Computed values

Zn3MgSeSTe2 in #5 by r2SCAN -> enthalpy of mixing ΔH_mix from the Pmm2 end members MgZn3Se2Te2 and MgZn3S2Te2 0.757 meV atom⁻¹